Simulation summary

| formula | symmetry | system | theory | remark | result |
|---|---|---|---|---|---|
| CsCuF6 | R-3 | on the lattice of CsAuF6 | LMBJ | - | theoretical electronic band gap 2.95 eV |
| niccolite (NiAs) | - | (0001) plane strained biaxially by +1.5% | CHGNet 0.3.0 (machine-learned potential) | without LO-TO splitting | highest phonon wavenumber at q = 0 (without LO–TO splitting) 201 1/cm |
| VCu3 | P63/mmc | - | DFT-r2SCAN | - | formation energy from the elements 0.13 eV per atom |
| Cd4HgZnTe6 | P3m1 | +1% uniaxial strain along [0001] | DFT-PBEsol | - | theoretical electronic band gap 0.22 eV |
| TiTa2Se4 | C2/m | - | DFT-PBEsol | - | mean atomic volume 19.1 A^3/atom |
| AgInTe2 | P21 | - | HLE17 | - | m_e* 0.08 m_e |
| AgLi2PSe4 | I-42m | - | DFT (LDA) | - | hole effective mass m_h* harmonically averaged over directions 0.890 m_e |
| Co2Ge | Pnma | NSP calculation | DFT-PBEsol | - | mean atomic volume 11.0 A^3/atom |
| K2TiWN4 | I-4 | - | r²SCAN+SOC | - | hole effective mass m_h* harmonically averaged over directions 0.898 m_e |
| Bi2RuFeO6 | P4/mmm | - | DFT (LDA) | - | density of states within about 0.2 eV of the Fermi energy 0.499 states/eV per atom; spin polarisation near the Fermi level -39.68 %; highest spin moment of any atom 3.306 μ_B |
| TaCu3 | Pmmn | - | DFT-HSE06 | doubtful: it includes the strain energy of another functional's geometry | formation energy from the elements 0.18 eV per atom |
| VNi5 | Cmmm | ε_[001] = -1.5%, uniaxial | DFT-PBEsol | - | mean atomic volume 10.6 A^3/atom |
| Al4InP2Sb3 | Imm2 | +1.5% uniaxial deformation along [001], cell otherwise fixed | r²SCAN+rVV10 | - | hole effective mass m_h* harmonically averaged over directions 0.228 m_e |
| Co3Ni7 | Amm2 | +1% uniaxial strain along [100] | PET-OMat-S (machine-learned potential) | - | energy difference ΔE with respect to the unstrained lattice 0.536 meV atom⁻¹; applied uniaxial stress (σ > 0 for tension) 1.604 GPa |
| La4PdO7 | C2/m | ε_[100] = -1.5%, uniaxial | DFT-HSE06 | - | theoretical electronic band gap 2.18 eV |
| Gd2Ni8AlGe | Immm | - | DFT-PBEsol | - | mean atomic volume 13.7 A^3/atom |